Calculated properties

GGA-PBEsol run on rock-salt GaN (#225) finished: energy relative to wurtzite = 429.8 meV per atom